Simulation summary

crystal  symmetry  case  functional  result
orthorhombic CS2  Pbcn, #60  external pressure of 6 GPa  HSE06+D3(BJ)  mean electron effective mass 0.71 m_e
tetragonal CuZn7O8  P4/mmm, #123  -  HSE06  formation energy -1.29 eV/atom
PdAu2AgIn2  R3m  -  MS-B86bl  density of states within about 0.2 eV of the Fermi level 0.388 states/eV per atom
RaMnTeO6  P312  at 4 GPa  DD-r²SCANH  largest spin moment on one atom 2.930 μB